Calculated properties

r2SCAN+rVV10 run on vacuum-separated ZrO2 (-101) slab containing 8 cation layers and constructed from the monoclinic structure (space group P21/c), 3 O_ads (peroxide)/35 Å² on each face (remark: not checked against measurements; the k-mesh can miss a band edge) finished: VBM depth below the mean vacuum level of the two faces = 7.37 eV, χ (mean of both faces) = 4.15 eV, theoretical band gap (counting any surface states) = 3.22 eV
r2SCAN ΔSCF run on diamond cubic silicon, carbon interstitial complexed with a substitutional antimony dopant, charge -1, atom: Sb with 5 Si at 2.56 to 2.88 Å, part of the defect (remark: such values missed their lab check, which had only other elements; one k-point can split like atoms by about 0.3 eV) finished: Sb 3d binding energy minus that of antimony substituting for silicon in charge state +1 = -0.96 eV, Sb 3d initial-state CLS vs. Sb_Si (q = +1) = -0.85 eV, final-state screening term in ΔEB(Sb 3d) relative to Sb_Si(q = +1) = -0.11 eV
r2SCAN+rVV10 run on HfO2 in space group Pca2₁ (No. 29), (111) thin film, -2% biaxial misfit strain, collective polarization reversal with O²⁻ moving across the cation layers, via space group Pbcm (remark: not checked against measurements) finished: ΔEsw (switching barrier) = 151.6 meV per formula unit, half of the polarisation reversal 2P_s along the c-axis = 66.3 μC/cm², out-of-plane spontaneous polarization = 39.6 μC/cm²
unimolecular rate theory on r2SCAN-D4//PBE0-D3(BJ) run on gaseous WO2I2, 10 Pa in N2 diluent (100 Pa) (remark: the same calculation in ωB97M-V missed its lab check on main-group rates) finished: common logarithm of the upper bound to the total one-step unimolecular thermal decomposition rate in s⁻¹ at 100 °C = -27.7, common logarithm of the upper bound to the total one-step unimolecular thermal decomposition rate in s⁻¹ at 200 °C = -18.8, common logarithm of the upper bound to the total one-step unimolecular thermal decomposition rate in s⁻¹ at 300 °C = -13.2, common logarithm of the upper bound to the total one-step unimolecular thermal decomposition rate in s⁻¹ at 400 °C = -9.3, temperature at which the maximum estimate of the total one-step unimolecular dissociation rate reaches 0.01 s⁻¹ = 755 °C
RPBE ΔSCF on r2SCAN+rVV10 geometries run on Pt(111) (clean surface), Cl atom (bonded to 3 Pt of the surface; one of 2 alike) of the adsorbed product of the step MoO2Cl* → MoO2* + Cl* (earlier: MoO2Cl2 dissociates at its bond to Cl), coverage = 0.94/nm2 (remark: its lab check passed, but had no case like this; the program warned about the relaxation's electronic state; the product may have lower forms) finished: Cl 2p3/2 XPS peak position on a Fermi-referenced binding-energy scale calibrated with one measured line = 198.43 eV
r2SCAN-D4//PBE0-D3(BJ) run on gas-phase reaction [Ti(OiPr)4]2 → 2 Ti(OiPr)4 (remark: not checked against measurements) finished: dissociation enthalpy at 298 K = 80.8 kJ/mol
optB88-vdW//r2SCAN+rVV10 run on bare Mo(110) slab, reaction AlEt3 → AlEt2* + Et* (AlEt3 = triethylaluminium) at a full inhibitor layer of butanethiol (bound by BuSH → C4H9S* + ½ H2; 5.9 per nm²), A = 1.54 nm² per cell (remark: not checked against measurements; a higher saddle may lie on the way; an unconfirmed saddle; the inhibitors move aside, over an unknown barrier) finished: apparent activation energy relative to the separated reactants = 2.85 eV, Ea from the adsorbed state = 3.57 eV, inhibitor-induced shift in transition-state energy (inhibited minus uninhibited surface, each at its best site) = 4.91 eV
HSE06 ΔSCF on r2SCAN geometries run on InGaZnO4 (amorphous, quench rate = 270 K/ps), O atom (neighbours Ga at 1.83 Å (which has 4 O), Ga at 1.85 Å (4 O), Zn at 1.98 Å (5 O); 3.2 Å from the defect) at an O vacancy holding one H (charge +1; as H on metal; the missing O was bonded to 2 In and 2 Zn; nearest metals Zn at 2.0 Å, Zn at 2.0 Å, In at 2.1 Å, Zn at 3.2 Å and Ga at 3.3 Å) (remark: not checked against measurements; a learned potential made the glass; includes a lasting rearrangement of the glass; without the cell's charged background, about 0.2 eV higher per unit of positive charge) finished: O 1s XPS binding energy shift vs. the mean over O atoms in the defect-free film = 0.10 eV
ωB97M-V//ωB97X-D3(BJ) run on gaseous AlF, name: aluminium monofluoride finished: Al 3s contribution to the hole orbital after ionisation without geometry relaxation = 78 %, F 2p contribution to the hole orbital after ionisation without geometry relaxation = 10 %, Al 3p contribution to the hole orbital after ionisation without geometry relaxation = 8 %, root-mean-square radius of the orbital emptied on vertical ionisation = 1.6 Å
rev-vdW-DF2 run on CCHCHC/Ni(111) finished: net adsorbate charge (Bader partitioning of the electron density) = -0.84 e, change in work function due to adsorption of one adsorbate per 0.85 nm² = -0.52 eV, highest harmonic wavenumber of the adsorbate = 3063 cm^-1
GGA-PBEsol run on rutile TiO2 with 2 Al for Ti and 1 O vacancy in 16 formula units, lowest arrangement found, (001) film at -1% biaxial strain, space group Cm, the ideal rutile cell's axes a ≤ b, single domain at 0 K and fixed strain (remark: the same calculation in r2SCAN+rVV10 missed its lab check; the rutile cell can't hold a distortion that may lower it; functionals disagree on whether it's polar; seems to include a switch that may be irreversible; the cell is polar, so this may be a frozen ferroelectric's response; undoped rutile TiO2 comes out much too soft) finished: secant permittivity along the film normal between ±1 MV/cm = 259, out-of-plane induced polarization at 1 MV/cm (stiffer sense) = 15.63 μC/cm², energy-storage density W at 1 MV/cm normal to the film in the stiffer sense = 5.79 J/cm³
B2GP-PLYP-D3(BJ)//ωB97X-D3(BJ) run on H⁻ formation from gaseous NiH2 by electron-induced ion-pair dissociation, leaving NiH⁺ (remark: not checked against measurements; a ground state's spin is unsure) finished: Eth (thermochemical, 0 K) = 9.83 eV
RPBE ΔSCF on r2SCAN+rVV10 geometries run on bare cubic TaN(100), distorted, F atom (in F2S; bonded to S; one of 2 alike) of reacted SF6 (split into F2S (on Ta) and 4 × F (on Ta)), coverage 0.65 per nm² (remark: its lab check passed, but had no case like this; the thin slab distorts; the surface is metastable, as it has a lower form; the slab is probably too thin, so it may be 0.4 eV off; other products may be lower) finished: F 1s XPS peak position on a Fermi-referenced binding-energy scale calibrated with one measured line = 685.97 eV
RPBE run on HBr/NiSi(010) adsorption system, bare substrate, Pnma axes with b < a and b < c, coverage 0.89 per nm², reacted: split into Br (on Si) and H (on Si), 1 Br-H bond opened (remark: not checked against measurements; the thin slab distorts; the surface is metastable, as it has a lower form; other products may be lower) finished: energy of reactive adsorption from the gas phase, negative for exothermic adsorption = -1.72 eV
GGA-PBEsol run on scandium trialuminide, (332) surface, L12 structure, unreconstructed, vicinal to (111), second lowest-energy edge termination in PBEsol at midway chemical potentials, whose least coordinated atom is Sc with 7 neighbours, with 0.33 more Sc atoms per period than the crystal and its terraces would have (remark: not checked against measurements) finished: E_surf (chemical potentials midway between the pure elements' limits) = 1.53 J m-2
transition-state theory with Eckart tunneling on r2SCAN-D4//ωB97X-D3(BJ) run on gas-phase ligand exchange Cu(dmap)2 + Si2H6 → CuH(dmap) + CH3N(CH3)CH2CH(CH3)OSiH2SiH3, dmap: 1-dimethylamino-2-propoxide (remark: not checked against measurements) finished: log10 k at 100 °C (high-pressure limit, k in cm³ molecule⁻¹ s⁻¹) = -17.5, log10 k at 200 °C (high-pressure limit, k in cm³ molecule⁻¹ s⁻¹) = -17.0, log10 k at 300 °C (high-pressure limit, k in cm³ molecule⁻¹ s⁻¹) = -16.6, log10 k at 400 °C (high-pressure limit, k in cm³ molecule⁻¹ s⁻¹) = -16.4
ωB97M-V without VV10//ωB97X-D3(BJ) run on gaseous Co(acac), name: (acetylacetonato)cobalt finished: electric dipole moment = 0.77 D
detailed balance with unit sticking on optB88-vdW//rev-vdW-DF2 run on CH3CH2CHCH2 adsorbed on Ru(10-15) (remark: the same calculation in rev-vdW-DF2 missed its lab check on binding energies) finished: lg(k_des/s⁻¹) at T = 200 °C = -2.6, lg(k_des/s⁻¹) at T = 300 °C = 0.9, lg(k_des/s⁻¹) at T = 400 °C = 3.4
r²SCAN run on non-crystalline Ga-Zn oxide of metal composition Ga:Zn = 5:1, O atom (bonded to 2 Ga and 1 Zn; 2.65 Å from the defect) at an O vacancy holding two H (charge 0; as two H on metals; the missing O was bonded to 3 Ga; nearest metals Ga at 1.6 Å, Ga at 2.0 Å, Ga at 2.1 Å, Ga at 3.5 Å and Ga at 3.5 Å) (remark: such values missed their lab check; a learned potential made the glass) finished: ¹⁷O quadrupolar coupling constant C_Q = 5.40 MHz, asymmetry parameter of the nuclear quadrupole interaction = 0.34
PBE0-D3(BJ)/SMD//B3LYP-D4 run on aqueous Ge-O scission with HF as the etching species (Ge(OH)3-OSiH3 cluster for SiGe oxide), 3 additional explicit water molecules, 1 M etchant, associative mechanism (remark: this method missed its lab check) finished: Δ‡G at 25 °C (greatest increase from the reactants or any preceding local minimum) = 34.8 kJ/mol, log10 of the Eyring rate constant per bond (s⁻¹) at 25 °C and 1 M etchant = 6.7
ωB97M-V//ωB97X-D3(BJ) run on the gas-phase oxidative addition MoCp2 + NH3 → MoH(NH2)Cp2 (remark: this method missed its lab check on activation energies) finished: ΔH‡(298 K) relative to separated reactants on the singlet surface = 74.7 kJ/mol
r²SCAN run on nitrogen incorporated in place of oxygen in an amorphous In-Zn-O network (In-to-Zn ratio of 1 to 2), charge +1, as N bonded to an O, with O bonded to Zn at 2.04 Å, In at 2.37 Å, In at 2.56 Å, In at 2.59 Å, and N bonded to Zn at 1.99 Å, In at 2.06 Å, In at 2.12 Å (remark: a learned potential made the glass) finished: bond length d(O-N) = 1.539 Å, highest harmonic LVM wavenumber of the defect in a rigid host = 737 cm^-1, Bader charge of that O = -0.89 e, Bader charge of that N = -0.88 e
r2SCAN on HSE06 geometries run on α-quartz silica, carbon dopant on an oxygen site complexed with a boron dopant on a silicon site, charge 0, spin 1/2, about C1 symmetry, nucleus: O with 1 C at 1.38 Å and 1 Si at 1.63 Å, 1.38 Å from the atom with the most spin finished: electric quadrupole interaction constant eQV_zz/h of O-17 = -9.55 MHz, spin-up minus spin-down electron count in the atom's Voronoi cell = 0.117 electrons
HISS run on O interstitial near the SiO2/Si3N4 interface, depth of 1.9 Å in amorphous SiO2 from interface 1, 2 Si neighbor(s) in charge state +2, 2 Si neighbor(s) in charge state -2 (remark: one site in one model; a metastable level in HSE06; includes a wider rearrangement of the stack; the defect moves or rebonds away from this site; the same calculation in HSE06 missed its lab check) finished: defect level (0/-1) above EV of a-Si3N4 = 4.08 eV